Calculated properties

Formula	Symmetry	expt.	Method	Remark	Calculated band gap [eV]
ordered CuTe₀.₅Se₁.₅	P2₁, no. 4	-	HSE06+D3	-	0.00
schmitterite (UTeO5)	Pbcm	-	HSE06+D3	-	3.98
K3SnO3(NH2)	P-1	-	DFT-HSE06	-	4.22
CuPS	Pnma, no. 62	-	DFT-HSE06	-	0.54
LiSr₃RuO₆	R3̄c, no. 167	-	DFT-HSE06	-	2.93
PbTb₂Te₄	Pnma, no. 62	PbTb2Te4 (phase not stated): band gap = 0.49 eV	r2SCAN+rVV10	4f levels left out	1.23
Sr₂CoTaO₆	Fm3̄m, no. 225	-	r2SCAN+U	-	2.59
KAlSb₄	Pnma, no. 62	-	DFT-HSE06	-	0.71
Hg₃SiS₂F₆	P3̄m1, no. 164	-	DFT-HSE06	-	4.39
ordered RuSe₀.₅S₁.₅	P2₁, no. 4	-	evGW0	-	0.86
Ca₂VO₄	Pbam, no. 55	-	r2SCAN+U	-	1.58
CaYF₅	C2/c, no. 15	-	DFT-HSE06	-	9.44